Computed values

According to HSE06, CuRbC2 (P63/mmc) has a calculated Eg (direct) of 3.53 eV and a ρ_calc of 2.29 g/cm³.
At the r2SCAN level, NaSiBO4 (P63) shows a ρ_calc of 2.89 g/cm³, an E_compound − E_competing phases of 17 meV/atom and an atomization energy per atom of 6.04 eV atom⁻¹.
According to PBE, Zr3Fe3Ga2Si (P-62m) has a ρ_calc of 7.19 g/cm³, an E_compound − E_competing phases of 55 meV/atom, an atomization energy per atom of 5.30 eV atom⁻¹ and a DOS at the Fermi level of 0.57 per eV per atom.
According to PBEsol, PbRbF3 (R3c) has an enthalpy of formation of -2.48 eV atom⁻¹.
At the r2SCAN level, Li3MoO4(O2) (Cmc21) shows an average volume per atom of 14.4 A^3/atom.
At the r2SCAN level, Ba12Mg3Ir2 (Immm) shows a ρ_calc of 4.52 g/cm³, an atomization energy per atom of 2.67 eV atom⁻¹ and a DOS at the Fermi level of 0.80 per eV per atom.
At the r²SCAN+rVV10 level, PtNa2O2 (Immm) shows an enthalpy of formation of -1.26 eV atom⁻¹.
At the r²SCAN+U level, CoTlF6 (P-1) shows an average volume per atom of 13.5 A^3/atom.
At the r2SCAN level, LuAg (Pm-3m) shows an enthalpy of formation of -0.31 eV atom⁻¹.
According to r²SCAN+rVV10, WHgSr2O6 (I4/m) has an enthalpy of formation of -2.42 eV atom⁻¹.
At the PBEsol level, rock-salt SnTe shows a PBEsol thermal expansion mode cancellation ratio −α_neg/α_pos at 300 K of 1 %.
According to r2SCAN, Bi5Ba4K7 (I-4) has a ρ_calc of 4.13 g/cm³, an E_compound − E_competing phases of 31 meV/atom and an atomization energy per atom of 2.39 eV atom⁻¹.
At the r2SCAN level, CoCsH3 (P63/mmc) shows a maximum local moment m_max of 0.96 μB, a spontaneous magnetization of 0.15 T, an abs(P(EF)) of 100 % and a ferromagnetic stabilization energy relative to the lowest competing magnetic order of 3 meV per magnetic atom.
According to r²SCAN+rVV10, Pb3Ca2O8 (R-3m) has a ρ_calc of 6.99 g/cm³, an E_compound − E_competing phases of 28 meV/atom and an atomization energy per atom of 4.57 eV atom⁻¹.
According to r2SCAN, GaFe3Mn6 (I41md) has an average volume per atom of 13.3 A^3/atom.
According to r²SCAN+D3, defect chalcopyrite Ga2MgSe4 has a net magnetization of 0.00 Bohr magnetons per atom.